Compound; Space group; Case; Functional; Remark; Result
Se/Se-interfaced GaSe-type Ga2SSe bilayer, atomic planes S-Ga-Ga-Se-Se-Ga-Ga-S from the bottom, sliding AbbA BccB to AbbA CaaC; -; sites lettered from the bottom, anions in capitals; DFT-LDA; not checked against measurements; "2D stiffness coefficient C11 of a single layer 86.5 N/m; 2D stiffness coefficient C12 of a single layer 20.5 N/m"
amorphous oxide with a metal composition of In:Ga:Zn = 2:1:3; -; "Zn atom (bonded to 4 O; 3.86 Å from the defect) at an O vacancy holding one H (charge +1; as H on metal; the missing O was bonded to 3 In and 1 Zn; nearest metals In at 2.0 Å, In at 2.1 Å, Zn at 2.5 Å, In at 2.6 Å and Zn at 3.2 Å)"; LAK on r2SCAN geometries; "such values missed their lab check; a learned potential made the glass"; ⁶⁷Zn quadrupole coupling constant (C_Q) 22.7 MHz
the second intermediate in the aqueous oxidation of the In-As bond of In(OH)2(H2O)-AsH2 (a cluster model of InAs) by H2O2; -; "no further explicit waters, etchant at 1 mol/L, multistep oxidation; at this point: with the bond whole and no new group other than water on the metal after the oxidant has split"; ωB97M-V/SMD//B3LYP-D4; -; "In-As Wiberg bond order (bond to the leaving group) 0.57; intrinsic atomic orbital (IAO) charge on the In center 1.48 e; intrinsic atomic orbital (IAO) charge of the departing arsenic 0.78 e"
O monovacancy close to the am-SiO2/beta-Ga2O3(-201) heterointerface; -; 1.7 Å into the β-Ga2O3 from interface 1, at a site bonded to 3 Ga; HISS; "one site in one model; shallow levels aren't counted; a nearby site is lower; a lower state of another sort isn't counted"; "lowest-formation-energy charge state, EF at VBM of β-Ga2O3 2 e; stable charge with the Fermi level at the CBM of β-Ga2O3 0.00 e"
near-interface O vacancy in polar-face SiO2/4H-SiC interface model 3; -; 0.6 Å into the amorphous SiO2 from interface 2, the C face, (000-1), of 4H-SiC against SiO2, total charge 0, reaction: Si-C + H2 → Si-H + H-C; HSE06 + transition-state theory with a kT/h prefactor; "one path at one site in one model; may include a change elsewhere in the stack; not checked against measurements"; "log10 of the zero-point-energy-corrected forward reaction frequency in Hz (s⁻¹) at 125 °C -23.1; log10 of the zero-point-energy-corrected forward reaction frequency in Hz (s⁻¹) at 400 °C -8.2; common logarithm of the zero-point-corrected back-reaction rate in s⁻¹ at 125 °C -15.3; common logarithm of the zero-point-corrected back-reaction rate in s⁻¹ at 400 °C -3.6"
PbZrO3; Pbam; cobalt incorporated on the lead sublattice (CoPb), on the 4g site with 4 O neighbours at a mean 2.50 Å; r2SCAN with HSE06 band edges; "such peaks were too low in GaN; this method missed its lab check on levels"; photoluminescence peak energy for radiative recombination of a conduction-band electron with the defect in charge state +1 1.37 eV
polar orthorhombic (Pca21) ZrO2 with Ga on 12.5% of the cation sites and compensating vacancies on 3.12% of the O sites; -; clamped to the polar phase's (001) plane at +2% biaxial strain, in its own lowest orientation, one quasi-random Zr28Ga4O62 cell; GGA-PBEsol; "not checked against measurements; the best-oriented polar phase is strongly distorted"; computed electronic band gap (counting any defect levels) 3.74 eV
GaMe3 adsorbed on bare α-Al2O3(1-102); -; coverage 0.82 per nm², intact; r2SCAN+rVV10; -; "net atoms-in-molecules (Bader) charge on the adsorbate -0.08 e; vacuum level shift upon adsorption -0.20 eV"
ferroelectric LiNbO3; -; tin incorporated on the lithium sublattice (SnLi); HSE; the host's gap is unsure; (+1/+3) transition level below the conduction band 0.95 eV
fluorinated monoclinic ZrO2(-111) at a coverage of 18.0 F nm⁻²; -; recoil ejection of ZrF from the surface, kick along the outward normal to the group ZrF as a whole, which has 3 Zr-O and 4 Zr-F bonds to the surface and whose Zr lies 1.80 Å below the highest atom, 1.33 nm² cell at 0 K, one trajectory after a recoil of 15.45 eV, the departing fragment being the kicked atoms with any ligands that hung on them, less any that have broken away; r2SCAN molecular dynamics; -; "E⊥ of the departing fragment at 98.34 fs 3.24 eV; E⊥ of the departing fragment at 119.46 fs 3.12 eV; E⊥ of the departing fragment at 143.12 fs 2.46 eV; E⊥ of the departing fragment at 166.72 fs 2.12 eV; E⊥ of the departing fragment at 194.8 fs 1.99 eV"
α-cristobalite SiO2(101) with 4.9 single silanols per nm², then modified (added HCl: 2.5 per nm²); -; recoil ejection of H3O from the surface, kick along the outward normal to the group H3O as a whole, which has no covalent bonds to the surface and whose O lies 0.99 Å below the highest atom, 1.63 nm² cell at 0 K, one trajectory after a recoil of 1.678 eV, the departing fragment being the kicked atoms with any ligands that hung on them, less any that have broken away; r2SCAN molecular dynamics; may be off, as the trajectory didn't conserve energy well; "E⊥ of the departing fragment at 13.3 fs 1.50 eV; E⊥ of the departing fragment at 26.8 fs 1.27 eV; E⊥ of the departing fragment at 40.48 fs 1.03 eV; E⊥ of the departing fragment at 57.08 fs 0.86 eV; E⊥ of the departing fragment at 76.22 fs 0.66 eV; E⊥ of the departing fragment at 96.54 fs 0.47 eV"
initially bare Ir(100), after adsorbing 13.6 F per nm²; -; reaction HF(g) → F(surface) + 1/2 H2(g), 1.18 nm² cell; r2SCAN+rVV10; this method missed its lab check; cumulative average reaction energy up to this coverage, starting from zero 0.09 eV
an O vacancy with added 2 F near the interface of amorphous ZrO2 on amorphous Al2O3; -; 0.1 Å into the amorphous Al2O3 from interface 1; TASK; "one site in one model; one charge is only metastable; the glass itself may hold the carrier; a nearby site is lower; a lower state of another sort isn't counted; includes a wider rearrangement of the stack; involves a charge at which the stack's own anions bond to each other; its depth differs with its charge; the same calculation in HSE06 missed its lab check"; thermodynamic charge-state transition energy (+2/0) measured from the valence band top of amorphous ZrO2 0.00 eV
x = 1.5 composition of a-SiOₓ modeled by Si44O66; -; reaction Si-O + NH3 → Si-NH2 + H-O of one molecule with one Si-O bond, at the bond with the lowest transition state found; r2SCAN on r2SCAN+rVV10 geometries; "barely checked against measurements; the glass is a bond-switching model; probably about 0.2 eV too low, to judge by coupled cluster on molecules"; activation energy relative to the molecule's lowest-energy state next to the bond 1.04 eV
amorphous oxide of Ga and Zn in the atomic ratio 1:1; -; "O atom (neighbours Ga at 1.93 Å (which has 5 O), Ga at 1.95 Å (4 O), Zn at 2.01 Å (4 O), Zn at 2.22 Å (4 O); 2.64 Å from the defect) at an O vacancy (charge 0; the missing O was bonded to 1 Ga and 3 Zn; nearest metals Zn at 1.4 Å, Zn at 1.8 Å, Zn at 2.1 Å, Ga at 2.2 Å and Ga at 3.5 Å)"; LAK with a full core hole on r2SCAN geometries; "such values missed their lab check; a learned potential made the glass"; "O K-edge XAS onset shift vs. the same atom in the defect-free structure -0.19 eV; O K-edge XANES centroid shift (same atom, with defect minus without) -0.04 eV"
Os; P63/mmc; freestanding 0.65 nm (0001) film, 3 atomic layers, with 7.7 Cl atoms/nm² adsorbed in an ordered layer on the top face, 300 K, current along [11-20]; r²SCAN; "not checked against measurements; the adsorbed atoms are so close that they probably repel and overlap"; "G_ball/W (ΔEF = -0.2 eV) 9.30 G₀/nm; G_ball/W (ΔEF = -0.1 eV) 9.01 G₀/nm; G_ball/W (ΔEF = +0.1 eV) 9.27 G₀/nm; G_ball/W (ΔEF = +0.2 eV) 9.53 G₀/nm"
clean TiN(100); -; "C atom (bonded to 3 H and N; one of 2 alike) of intact adsorbed SiH3(NMe2), coverage 0.86 per nm²"; r2SCAN+rVV10; -; "minimum C–H bond length 1.09 angstrom; maximum bond distance r_max(C–H) 1.10 angstrom; bond distance R(C–N) 1.47 angstrom; height along the surface normal, measured from the adsorbate-free slab's topmost heavy atom 3.0 angstrom"
bare (10-10) facet of hexagonal wurtzite ZnO; -; "surface O atom (bonded to H and 3 Zn; donating an H bond to S; 0.1 Å below the adsorbate-free surface's top heavy atom) beside reacted EtSH (split into C2H5S (on Zn) and H (on O)), coverage 0.75 per nm²"; r2SCAN ΔSCF on r2SCAN+rVV10 geometries; "its lab check passed, but had no case like this; other products may be lower"; "O 1s binding energy (referenced to the vacuum level of the adsorbate-free surface, calibrated to one measured line) 536.92 eV; O 1s CLS relative to the substrate component 1.45 eV; O 1s core-level shift excluding final-state screening, relative to the same line of the substrate 0.85 eV; O 1s core-level shift from the substrate line (final-state part only) 0.60 eV"
reaction 5 MoOCl4(g) + 8 SiH3N(CH3)2(g) → Mo5Si3(s) + 5 SiCl4(g) + 3 CH3NCH2(g) + 5 HCN(g) + 5 CO(g) + 26 H2(g); -; -; ωB97M(2) with measured sublimation enthalpies and rev-vdW-DF2's formation energy of the solid; the same calculation in ωB97M-V missed its lab check; ΔH_rxn(298 K) -0.33 eV
the reaction Al(N(CH3)2)3* → Al(N(CH3)2)2* + N(CH3)2* on Al-terminated θ-CuAl2(001) precovered with 2.2 dmap per nm²; -; 1.83 nm² cell, dmap: 1-dimethylamino-2-propoxide; harmonic transition-state theory on rev-vdW-DF2; "this method missed its lab check on clean surfaces' barriers; the layer rearranges into a higher form than its reference, and a lower one may exist; the surface itself rearranges; may be too fast, as any rise to the separated fragments isn't counted"; "log10 of the forward rate coefficient in s⁻¹ at 200 °C 2.1; log10 of the forward rate coefficient in s⁻¹ at 300 °C 3.9; log10 of the forward rate coefficient in s⁻¹ at 400 °C 5.3"
anatase TiO2; I41/amd; magnesium–fluorine complex (MgTi–FO), charge 0, spin 1/2, about C2v symmetry, nucleus: Ti with 6 O at 1.84 to 2.07 Å, 2.07 Å from the atom with the most spin, mean of 2 alike; HSE; this charge is never the stable one; "local p-channel spin population (PAW-sphere projection) -0.003 electrons; d-projected spin magnetization within the atom's PAW sphere -0.022 electrons"
clean TiC(100) surface; -; ordered monolayer of the phosphonic acid C8H19O3P (R-PO(OH)2 → RPO3H* + ½ H2, R = octyl); optB88-vdW on rev-vdW-DF2 geometries; "not checked against measurements; a small difference, which magnifies errors"; "ΔE_rxn per additional molecule for a coverage change from 3.06 to 3.57 nm⁻² (exothermic if negative) -3.8 eV; ΔE_rxn per additional molecule for a coverage change from 3.57 to 4.29 nm⁻² (exothermic if negative) -2.7 eV"
V_Ga-H complex near the interface of Al2SiO5 on GaN(0001); -; 3.5 Å into the GaN from interface 1, the Ga face, (0001), of GaN against Al2SiO5; TASK; "one site in one model; a metastable level in HSE06; the same calculation in HSE06 missed its lab check"; E(0/-1) − EV, with EV of GaN 0.78 eV
beta-Ga2O3; C2/m; oxygen–aluminum complex (O_i–Al_Ga), charge +1, at a 6-fold site of Ga and a 3-fold site of O, C1 symmetry, local vibrational mode: the only one, mainly a stretch of O-O; HSE06 at r2SCAN's lattice; its lab check passed, but had no case like this; harmonic frequency ω 1338 cm⁻¹